Calculated properties

When hcp Cu (-1.6% equibiaxial strain in (0001)) is calculated with GFN1-xTB (tight binding), the energy relative to the unstrained cell is 2.744 meV/atom and the mean in-plane stress, positive in tension is -2.023 GPa.
When AlGa2P3 [Cmc2_1, #36] (+2.4% equibiaxial strain in (100)) is calculated with PET-OMat-S (machine-learned potential), the energy relative to the unstrained cell is 12.43 meV/atom and the mean in-plane stress, positive in tension is 3.866 GPa.
When HfTiO4 [I-4m2] (-0.75% biaxial strain in the (001) plane) is calculated with PBE, the energy relative to the unstrained cell is 1.310 meV/atom and the mean in-plane stress, positive in tension is -2.012 GPa.
When HfNi2Si2 [I4/mmm] (-1.6% biaxial strain in the (001) plane) is calculated with PET-OMat-S (machine-learned potential), the energy relative to the unstrained cell is 3.931 meV/atom and the mean in-plane stress, positive in tension is -3.053 GPa.
We ran PET-OMat-S (machine-learned potential) on K4Na4SiGe3As8 [C2] (-2.4% biaxial strain in the (001) plane) and found that its energy relative to the unstrained cell is 3.538 meV/atom and its mean in-plane stress, positive in tension is -0.836 GPa.
We ran vdW-DF-cx on hexagonal close-packed Tc (+2.4% uniaxial deformation along [1-100], cell otherwise fixed) (remark: doubtful) and found that its energy relative to the unstrained cell is 11.61 meV/atom.
We ran PET-OMat-S (machine-learned potential) on BiSn2Ni3Cu [Cm, #8] (uniaxial strain ∥ [001]: +2%) and found that its energy relative to the unstrained cell is 1.191 meV/atom and its uniaxial stress, positive in tension is 1.012 GPa.
We ran PET-OMat-S (machine-learned potential) on Y2O3 [R-3c] (-2.4% biaxial strain in the (11-20) plane, other dimensions held) and found that its energy relative to the unstrained cell is 16.70 meV/atom and its mean in-plane stress, positive in tension is -7.946 GPa.
We ran PET-OMat-S (machine-learned potential) on Ni3PtGe2Si2 [Pm, #6] (-1% equibiaxial strain in (001)) and found that its energy relative to the unstrained cell is 1.923 meV/atom and its mean in-plane stress, positive in tension is -2.245 GPa.
We ran PBEsol on SnTi2Pb3O9 [P4mm, #99] (+1% equibiaxial strain in (100)) and found that its energy relative to the unstrained cell is 1.151 meV/atom and its mean in-plane stress, positive in tension is 1.673 GPa.
When Ga3InSe4 [P3m1, #156] (uniaxial strain ∥ [11-20]: -2.4%) is calculated with revPBE+D3(BJ), the energy relative to the unstrained cell is 3.401 meV/atom and the uniaxial stress, positive in tension is -1.823 GPa.
When YLuSe2F2 [R-3m] (+1.6% biaxial strain in the (0001) plane, other dimensions held) is calculated with MACE-MPA-0 (machine-learned potential), the energy relative to the unstrained cell is 5.806 meV/atom and the mean in-plane stress, positive in tension is 2.646 GPa.
We ran GFN1-xTB (tight binding) on GaAl2PAs2 [P3m1] (-1.2% biaxial strain in the (0001) plane) and found that its energy relative to the unstrained cell is 2.823 meV/atom and its mean in-plane stress, positive in tension is -1.746 GPa.
We ran LDA on In4S5Se [C2, #5] (uniaxial strain ∥ [100]: +1%) and found that its energy relative to the unstrained cell is 0.494 meV/atom and its uniaxial stress, positive in tension is 0.718 GPa.
When Cs5Cl3Br2 [Cmmm] (-1% uniaxial strain along [010]) is calculated with MACE-MPA-0 (machine-learned potential), the energy relative to the unstrained cell is 0.174 meV/atom and the uniaxial stress, positive in tension is -0.142 GPa.
We ran r2SCAN on SnZnPbSe4 [I-4, #82] (+2% uniaxial deformation along [001], cell otherwise fixed) and found that its energy relative to the unstrained cell is 1.372 meV/atom and its uniaxial stress, positive in tension is 0.699 GPa.
We ran EAM (force field) on AgPt3Au2 [C2] (+1.6% biaxial strain in the (001) plane) and found that its energy relative to the unstrained cell is 5.948 meV/atom and its mean in-plane stress, positive in tension is 3.618 GPa.
We ran PET-OMat-S+D3(BJ) (machine-learned potential) on AuCsBr2Cl [Cm, #8] (+2% biaxial strain parallel to (100), zero out-of-plane strain) and found that its energy relative to the unstrained cell is 2.717 meV/atom and its mean in-plane stress, positive in tension is 0.619 GPa.
We ran PET-OMat-S (machine-learned potential) on Al3Ga2P2As3 [Cm, #8] (+3.6% biaxial strain parallel to (001), zero out-of-plane strain) and found that its energy relative to the unstrained cell is 27.25 meV/atom and its mean in-plane stress, positive in tension is 5.011 GPa.
When a sheet of WS2 (-0.5% uniaxial strain along a shortest lattice vector) is calculated with Stillinger-Weber (force field), the energy relative to the unstrained cell is 0.274 meV/atom and the uniaxial stress, positive in tension is -0.624 N/m.
We ran PET-OMAD-S (machine-learned potential) on Sn8AuPt [C222, #21] (+1.2% equibiaxial strain in (010)) and found that its energy relative to the unstrained cell is 1.989 meV/atom and its mean in-plane stress, positive in tension is 1.119 GPa.
When Ge15Si [Pm, #6] (-4.5% uniaxial deformation along [010], cell otherwise fixed) is calculated with MACE-MPA-0 (machine-learned potential), the energy relative to the unstrained cell is 21.79 meV/atom and the uniaxial stress, positive in tension is -6.876 GPa.
We ran PET-OMAD-S+D3(BJ) (machine-learned potential) on TaInK4Cl12 [R-3m, #166] (-3% equibiaxial strain in (0001)) and found that its energy relative to the unstrained cell is 6.276 meV/atom and its mean in-plane stress, positive in tension is -1.441 GPa.
We ran PET-OMAD-S (machine-learned potential) on BeCd3S2Se2 [P3m1] (-0.5% biaxial strain in the (11-20) plane) and found that its energy relative to the unstrained cell is 0.333 meV/atom and its mean in-plane stress, positive in tension is -0.443 GPa.